Calculated properties

| compound | space group | system | functional | remark | volume per atom [Å³/atom] |
|---|---|---|---|---|---|
| FeRuGa | P21/m | - | MACE-MPA-0 (machine-learned potential) | - | 13.5 |
| trigonal SrZn<sub>5</sub>P<sub>4</sub> | P-3m1 | - | MACE-MPA-0 (machine-learned potential) | - | 19.1 |
| ScAgS2 | P3m1 | - | HSE06 | - | 21.0 |
| tetragonal Sc<sub>4</sub>RuIr | I422 | under 4 GPa | HSE06 | - | 19.3 |
| orthorhombic RbIn<sub>3</sub>I<sub>4</sub> | Cmmm | - | AM05 | - | 44.1 |
| orthorhombic TaNb<sub>2</sub>MoW<sub>12</sub> | Fmmm | - | PET-MAD-S 1.6 (machine-learned potential) | - | 16.3 |
| orthorhombic SrLaVO<sub>4</sub> | Fmm2 | - | PBEsol | doubtful: it relaxed to a cell whose proportions differ from the given one's by over 8% | 13.1 |
| tetragonal ordered Mg<sub>0.125</sub>Zn<sub>0.875</sub>Te | I-42m | - | PET-OMAD-S (machine-learned potential) | - | 28.6 |